First-principles data

| compound | symmetry | case | functional | remark | result |
|---|---|---|---|---|---|
| monoclinic ZrO2 | - | Si_Zr-Si_Zr associate, charge -1, spin 1/2, about C1 symmetry, nucleus: Zr with 7 O at 2.02 to 2.29 Å, 3.26 Å from the atom with the most spin | r2SCAN on HSE06 geometries | this charge is never the stable one | Voronoi spin population of the atom 0.111 electrons |
| MgO | Fm-3m | Cu_Mg, charge state -1 | r2SCAN | such values missed their lab check, which had only other elements; the frozen core may make Mg's shifts 10 to 20% too large | initial-state Mg 2p core-level shift (CLS) in binding energy vs. pristine bulk, mean over 9 atoms 2.9 Å from the defect centre -0.37 eV; initial-state Mg 2p core-level shift (CLS) in binding energy vs. pristine bulk, mean over 2 atoms 4.2 Å from the defect centre -0.50 eV |